First-principles data

* vitreous ZnSnO3, one H2 molecule, at the bottleneck of one simulation cell, centered 1.38 Å from the nearest atom of the unperturbed glass, shortest guest–host contact H···Zn 1.87 Å: PBE0-D3(BJ) on r2SCAN+rVV10 geometries (remark: not checked against measurements; a learned potential made the glass; bonds of the glass change; for the intact gas, which may also react with the glass; the gas reacts beyond the saddle; the energy may include a settling of the glass) permeation energy barrier ΔE_perm (top of the easiest pathway through the glass, with the free gas as zero) 1.54 eV, activation energy for diffusion, from the most stable site to the top of the easiest path through the glass 1.31 eV
* vitreous MgAl2O4, one triplet O2 molecule, at the bottleneck of one simulation cell, centered 1.05 Å from the nearest atom of the unperturbed glass, shortest guest–host contact O···Al 2.02 Å: PBE0-D3(BJ) on r2SCAN+rVV10 geometries (remark: not checked against measurements; a learned potential made the glass; bonds of the glass change; the search can miss sites where the gas takes an electron or reacts; for the intact gas, which may also react with the glass; what the saddle joins is unconfirmed; the gas is partly an ion, which semilocal DFT favours; some of the gas's spin passes to the glass; another electronic state may be lower; a lower path may be missing; the top is approximate, as no saddle converged) permeation energy barrier ΔE_perm (top of the easiest pathway through the glass, with the free gas as zero) 4.21 eV, activation energy for diffusion, from the most stable site to the top of the easiest path through the glass 2.59 eV
* vitreous CaMgSi2O6, one Ar atom, at one cell's bottleneck, in a ring of 1 Ca, 2 Mg, 3 Si and 6 O atoms, centred 1.97 Å from the nearest atom of the undisturbed glass, closest contact Ar to O 2.52 Å: PBE0-D3(BJ) on r2SCAN+rVV10 geometries (remark: not checked against measurements; a learned potential made the glass; bonds of the glass change) permeation energy barrier ΔE_perm (top of the easiest pathway through the glass, with the free gas as zero) 2.44 eV, activation energy for diffusion, from the most stable site to the top of the easiest path through the glass 2.57 eV
* amorphous LaAlO3, one H2 molecule, at one cell's bottleneck, in a ring of 2 Al, 2 La and 4 O atoms, centred 1.13 Å from the nearest atom of the undisturbed glass, closest contact H to O 1.87 Å: r2SCAN+rVV10 (remark: not checked against measurements; a learned potential made the glass; bonds of the glass change; for the intact gas, which may also react with the glass) permeation energy barrier ΔE_perm (top of the easiest pathway through the glass, with the free gas as zero) 1.28 eV, zero-point energy (ZPE) correction to the energy barrier for permeation 0.17 eV
* vitreous TiO2, one N2 molecule, at one cell's bottleneck, in a ring of 7 Ti and 7 O atoms, centred 1.51 Å from the nearest atom of the undisturbed glass, closest contact N to Ti 2.21 Å: PBE0-D3(BJ) on r2SCAN+rVV10 geometries (remark: not checked against measurements; a learned potential made the glass; bonds of the glass change; a lower path may be missing) permeation energy barrier ΔE_perm (top of the easiest pathway through the glass, with the free gas as zero) 3.75 eV, activation energy for diffusion, from the most stable site to the top of the easiest path through the glass 2.68 eV
* amorphous Nb2O5, one H2O molecule, at one cell's bottleneck, centred 1.93 Å from the nearest atom of the undisturbed glass, closest contact H to O 1.69 Å: r2SCAN on r2SCAN+rVV10 geometries (remark: not checked against measurements; a learned potential made the glass; for the intact gas, which may also react with the glass) permeation energy barrier ΔE_perm (top of the easiest pathway through the glass, with the free gas as zero) 0.33 eV, activation energy for diffusion, from the most stable site to the top of the easiest path through the glass 1.41 eV
* vitreous GeS2, one HCl molecule: rev-vdW-DF2 on r2SCAN+rVV10 geometries (remark: not checked against measurements; a learned potential made the glass; for the intact gas, which may also react with the glass; may be too low, as a cell with no path isn't counted; in some cells the top is approximate, as no saddle converged) permeation energy barrier ΔE_perm (top of the easiest pathway through the glass, with the free gas as zero), median value for 4 cells 0.39 eV, overall diffusion barrier along the optimal minimum-energy path (MEP) through the glass, referenced to the lowest-energy site (4-cell median) 0.79 eV
* amorphous Y2O3, one H2 molecule, at one cell's bottleneck, in a ring of 3 Y and 3 O atoms, centred 1.81 Å from the nearest atom of the undisturbed glass, closest contact H to Y 2.10 Å: rev-vdW-DF2 on r2SCAN+rVV10 geometries (remark: not checked against measurements; a learned potential made the glass; for the intact gas, which may also react with the glass) permeation energy barrier ΔE_perm (top of the easiest pathway through the glass, with the free gas as zero) 1.59 eV, activation energy for diffusion, from the most stable site to the top of the easiest path through the glass 1.45 eV
* vitreous InGaZnO4, one Ar atom: r2SCAN on r2SCAN+rVV10 geometries (remark: not checked against measurements; a learned potential made the glass; in some cells the gas only turns or shifts at the saddle, or the barrier is only a lower bound for its path, or a lower path may be missing, or the top is approximate, as no saddle converged, or one of the path's saddles is unconfirmed, so the barrier may be too low) permeation energy barrier ΔE_perm (top of the easiest pathway through the glass, with the free gas as zero), median value for 5 cells 4.44 eV, overall diffusion barrier along the optimal minimum-energy path (MEP) through the glass, referenced to the lowest-energy site (5-cell median) 2.77 eV
* vitreous GeSe2, one Kr atom, at one cell's bottleneck, in a ring of 10 Ge and 10 Se atoms, centred 2.55 Å from the nearest atom of the undisturbed glass, closest contact Kr to Se 3.10 Å: rev-vdW-DF2 on r2SCAN+rVV10 geometries (remark: not checked against measurements; a learned potential made the glass) permeation energy barrier ΔE_perm (top of the easiest pathway through the glass, with the free gas as zero) 0.51 eV, activation energy for diffusion, from the most stable site to the top of the easiest path through the glass 0.70 eV
* vitreous GeSe, one H2 molecule, at one cell's bottleneck, in a ring of 11 Ge and 5 Se atoms, centred 2.08 Å from the nearest atom of the undisturbed glass, closest contact H to Se 2.41 Å: PBE0-D3(BJ) on r2SCAN+rVV10 geometries (remark: not checked against measurements; a learned potential made the glass) permeation energy barrier ΔE_perm (top of the easiest pathway through the glass, with the free gas as zero) 0.65 eV, activation energy for diffusion, from the most stable site to the top of the easiest path through the glass 0.71 eV
* amorphous TiSi2O6, one CO2 molecule, at one cell's bottleneck, in a ring of 2 Ti, 4 Si and 6 O atoms, centred 2.3 Å from the nearest atom of the undisturbed glass, closest contact C to O 2.51 Å: r2SCAN+rVV10 (remark: not checked against measurements; a learned potential made the glass; bonds of the glass change; for the intact gas, which may also react with the glass) permeation energy barrier ΔE_perm (top of the easiest pathway through the glass, with the free gas as zero) 0.69 eV, activation energy for diffusion, from the most stable site to the top of the easiest path through the glass 1.23 eV, zero-point energy (ZPE) correction to the energy barrier for permeation 0.04 eV
* vitreous GeO2, one H2O molecule, at one cell's bottleneck, in a ring of 11 Ge and 11 O atoms, centred 2.18 Å from the nearest atom of the undisturbed glass, closest contact H to O 1.89 Å: PBE0-D3(BJ) on r2SCAN+rVV10 geometries (remark: not checked against measurements; a learned potential made the glass) permeation energy barrier ΔE_perm (top of the easiest pathway through the glass, with the free gas as zero) -0.09 eV, activation energy for diffusion, from the most stable site to the top of the easiest path through the glass 0.65 eV
* vitreous SnO2, one Kr atom, at the bottleneck of one simulation cell, centered 1.55 Å from the nearest atom of the unperturbed glass, shortest guest–host contact Kr···O 2.51 Å: PBE0-D3(BJ) on r2SCAN+rVV10 geometries (remark: not checked against measurements; a learned potential made the glass; bonds of the glass change; what the saddle joins is unconfirmed; one of the path's saddles is unconfirmed, so the barrier may be too low; a lower path may be missing; the top is approximate, as no saddle converged) permeation energy barrier ΔE_perm (top of the easiest pathway through the glass, with the free gas as zero) 6.44 eV, activation energy for diffusion, from the most stable site to the top of the easiest path through the glass 3.44 eV
* amorphous Si30B8O72 (borosilicate glass, 4 B : 15 Si), one HF molecule, at one cell's bottleneck, in a ring of 8 Si, 2 B and 10 O atoms, centred 2.1 Å from the nearest atom of the undisturbed glass, closest contact H to O 1.46 Å: r2SCAN+rVV10 (remark: not checked against measurements; the glass is a bond-switching model) permeation energy barrier ΔE_perm (top of the easiest pathway through the glass, with the free gas as zero) 0.14 eV, activation energy for diffusion, from the most stable site to the top of the easiest path through the glass 0.67 eV, zero-point energy (ZPE) correction to the energy barrier for permeation 0.08 eV
* hydrogenated amorphous silicon carbide (SiC:H) with 42% H (modelled as Si40C44H60), one HCl molecule, at one cell's bottleneck, in a ring of 9 Si and 9 C atoms, centred 1.63 Å from the nearest atom of the undisturbed glass, closest contact H to H 1.46 Å: r2SCAN on r2SCAN+rVV10 geometries (remark: not checked against measurements; the glass is a bond-switching model; for the intact gas, which may also react with the glass) permeation energy barrier ΔE_perm (top of the easiest pathway through the glass, with the free gas as zero) 2.44 eV, activation energy for diffusion, from the most stable site to the top of the easiest path through the glass 2.69 eV
* vitreous HfAl2O5, one Ar atom, at one cell's bottleneck, in a ring of 4 Al, 1 Hf and 5 O atoms, centred 0.97 Å from the nearest atom of the undisturbed glass, closest contact Ar to Al 2.41 Å: r2SCAN on r2SCAN+rVV10 geometries (remark: not checked against measurements; a learned potential made the glass; bonds of the glass change; a lower path may be missing) permeation energy barrier ΔE_perm (top of the easiest pathway through the glass, with the free gas as zero) 5.57 eV, activation energy for diffusion, from the most stable site to the top of the easiest path through the glass 4.10 eV
* amorphous Si36O75H6 cell representing SiO2 with one OH per six silicon atoms, one NH3 molecule, at one cell's bottleneck, in a ring of 11 Si and 11 O atoms, centred 2.21 Å from the nearest atom of the undisturbed glass, closest contact H to O 2.02 Å: rev-vdW-DF2 on r2SCAN+rVV10 geometries (remark: not checked against measurements; the glass is a bond-switching model; a lower path may be missing) permeation energy barrier ΔE_perm (top of the easiest pathway through the glass, with the free gas as zero) 0.43 eV, activation energy for diffusion, from the most stable site to the top of the easiest path through the glass 1.34 eV
* vitreous Na2Si2O5, one H2O molecule: r2SCAN on r2SCAN+rVV10 geometries (remark: not checked against measurements; a learned potential made the glass; for the intact gas, which may also react with the glass; in some cells one of the path's saddles is unconfirmed, so the barrier may be too low, or a lower path may be missing) permeation energy barrier ΔE_perm (top of the easiest pathway through the glass, with the free gas as zero), median value for 5 cells 0.34 eV, overall diffusion barrier along the optimal minimum-energy path (MEP) through the glass, referenced to the lowest-energy site (5-cell median) 1.38 eV
* vitreous Ga2O3, one triplet O2 molecule, at one cell's bottleneck, in a ring of 5 Ga and 5 O atoms, centred 1.44 Å from the nearest atom of the undisturbed glass, closest contact O to Ga 2.17 Å: r2SCAN on r2SCAN+rVV10 geometries (remark: not checked against measurements; a learned potential made the glass; bonds of the glass change; the search can miss sites where the gas takes an electron or reacts; the gas is partly an ion, which semilocal DFT favours) permeation energy barrier ΔE_perm (top of the easiest pathway through the glass, with the free gas as zero) 3.41 eV, activation energy for diffusion, from the most stable site to the top of the easiest path through the glass 2.52 eV
* vitreous As2Se3, one CO2 molecule, at the bottleneck of one simulation cell, centered 1.46 Å from the nearest atom of the unperturbed glass, shortest guest–host contact C···Se 2.87 Å: r2SCAN+rVV10 (remark: not checked against measurements; a learned potential made the glass; a lower path may be missing; the top is approximate, as no saddle converged) permeation energy barrier ΔE_perm (top of the easiest pathway through the glass, with the free gas as zero) 0.92 eV, activation energy for diffusion, from the most stable site to the top of the easiest path through the glass 1.21 eV, zero-point energy (ZPE) correction to the energy barrier for permeation 0.01 eV
* Si52N56H16 model of Si-rich a-SiN:H with 13% hydrogen content, one Ar atom, at one cell's bottleneck, in a ring of 8 Si and 5 N atoms, centred 1.39 Å from the nearest atom of the undisturbed glass, closest contact Ar to H 2.13 Å: rev-vdW-DF2 on r2SCAN+rVV10 geometries (remark: not checked against measurements; the glass is a bond-switching model) permeation energy barrier ΔE_perm (top of the easiest pathway through the glass, with the free gas as zero) 3.34 eV, activation energy for diffusion, from the most stable site to the top of the easiest path through the glass 3.30 eV
* vitreous Ta2O5, one Ne atom, at one cell's bottleneck, in a ring of 5 Ta and 5 O atoms, centred 1.82 Å from the nearest atom of the undisturbed glass, closest contact Ne to O 2.48 Å: r2SCAN on r2SCAN+rVV10 geometries (remark: not checked against measurements; a learned potential made the glass; the top is approximate, as no saddle converged) permeation energy barrier ΔE_perm (top of the easiest pathway through the glass, with the free gas as zero) 0.56 eV, activation energy for diffusion, from the most stable site to the top of the easiest path through the glass 0.59 eV
* vitreous MgSiO3, one N2 molecule, at one cell's bottleneck, in a ring of 2 Mg, 4 Si and 6 O atoms, centred 1.88 Å from the nearest atom of the undisturbed glass, closest contact N to O 2.25 Å: rev-vdW-DF2 on r2SCAN+rVV10 geometries (remark: not checked against measurements; a learned potential made the glass; a lower path may be missing) permeation energy barrier ΔE_perm (top of the easiest pathway through the glass, with the free gas as zero) 3.13 eV, activation energy for diffusion, from the most stable site to the top of the easiest path through the glass 2.54 eV